DFT results

r²SCAN gives Pd4CuGaP (P4/mmm, No. 123) a product of resistivity and electron mean free path along the least favourable axis of 14.4 ×10⁻¹⁶ Ω m².